DFT results

## YCu2Sn2 (P4/nmm), +2% biaxial strain in the (001) plane, other dimensions held
DFT-HSE06 results
calculated bandgap energy: 0.00 eV

## Sc3Hf2TaCo6 (Cmmm)
AM05+SOC results
calculated bandgap energy: 0.00 eV